Computed values

compound, symmetry, case, theory, remark, result
clean (100) surface of silicon with buckled dimers in a p(2×2) arrangement, -, "one impact of a neutral 25 eV Ne atom, impacting along the normal, in-plane distances 1.79 Å from the uppermost Si and 0.84 Å from an Si 1.4 Å below the top, at 0 K, when the force on the projectile peaks", PBEsol on r2SCAN geometries, "not checked against measurements; one trajectory, not a mean", potential energy V (zero for the slab at rest with the projectile far away) 8.20 eV
gaseous Hf(OMe)4(PMe3), -, name: tetramethoxo(trimethylphosphine)hafnium, binary-encounter-Bethe (BEB) theory on Hartree-Fock orbitals with an ωB97M-V threshold, not checked against measurements, "k_iz (Maxwellian, T_e = 2 eV) 6.6e-16 m³/s; k_iz (Maxwellian, T_e = 3 eV) 5.4e-15 m³/s; k_iz (Maxwellian, T_e = 5 eV) 3.7e-14 m³/s; k_iz (Maxwellian, T_e = 10 eV) 2.1e-13 m³/s"
reaction Al(CH3CH(CH2)CH3)3* → Al(CH3CH(CH2)CH3)2* + CH3CH(CH2)CH3* on Al/Sc-terminated Al3Sc(111) precovered with 15.3 Al per nm², -, simulation cell of 2.03 nm² in the surface plane, optB88-vdW//rev-vdW-DF2, "the same calculation in rev-vdW-DF2 missed its lab check on clean surfaces' barriers; the surface itself rearranges; the layer rearranges into a higher form than its reference, and a lower one may exist; no saddle, as the path falls straight to the products; the top lies below the separated reactants or products", "maximum energy along the proposed reaction path, relative to the gas-phase reactant -1.59 eV"
tetragonal TaP, I41md, "freestanding 1.14-nm-thick (001)-oriented thin film, asymmetric slab of 8 atomic layers, ordered F adlayer (9 atoms/nm²) on the Ta-terminated top surface", RPBE on rescaled r2SCAN geometries, not checked against measurements, "adsorption energy per F atom relative to ½ F2 (negative = bound, no ZPE) -4.60 eV"
amorphous InGaZnO4 cooled from the melt at 270 K/ps, -, "O atom (neighbours Ga at 1.85 Å (which has 4 O), In at 2.11 Å (5 O), In at 2.13 Å (5 O); 2.42 Å from the defect) at an O vacancy (charge +2; the missing O was bonded to 1 In, 1 Ga and 2 Zn; nearest metals Ga at 2.2 Å, In at 2.4 Å, Zn at 2.7 Å, Zn at 2.9 Å and Ga at 3.3 Å)", r2SCAN with a full core hole, such values missed their lab check; a learned potential made the glass, "O K-edge onset energy relative to that of the same atom in the defect-free cell 0.35 eV; O K-edge XANES centroid shift (same atom, with defect minus without) -0.58 eV"
ordered Hf0.5Zr0.5O2, Pc, "nearest-neighbor H_i–Sc_Hf pair, polar orthorhombic phase, Hf and Zr in alternate (001) planes, charge +1, spin 1/2, about C1 symmetry, nucleus: Hf with 7 O at 2.02 to 2.26 Å, 2.26 Å from the atom with the most spin", HSE06, the isotropic part lacks core polarization, smallest-magnitude principal value of the ¹⁷⁷Hf hyperfine tensor -13.7 MHz; ¹⁷⁷Hf principal hyperfine coupling constant (middle by magnitude) -14.8 MHz; ¹⁷⁷Hf A-tensor eigenvalue of largest magnitude -16.1 MHz
Ta at an Zr site in a-Ni50Zr50, -, arithmetic mean over sites, PBEsol on r2SCAN geometries, not checked against measurements; a learned potential made the glass; only 2 sites gave a value, energy of substitution with Ta and Zr chemical potentials taken from the bulk elements 0.44 eV
protolytic elimination of HCl from SiH2ClF + HF to form SiH2F2 in the gas phase, -, -, r2SCAN-D4//ωB97X-D3(BJ), the same calculation in ωB97M-V missed its lab check on activation energies, 298 K activation enthalpy for the singlet channel measured from the separated-reactant asymptote 78.8 kJ mol⁻¹